Simulation summary

Within r²SCAN+rVV10, CsNaSe [P63/mmc] is found to have a density of 3.74 g/cm³, an energy above competing phases of 76 meV/atom and a cohesive energy of 2.80 eV/atom.
Within DFT-PBE, HfMo8Ga [No. 166] (compare: mixture) is found to have a volume in PBE of 16.13 Å³ per atom and a formation energy in PBE of -0.042 eV per atom.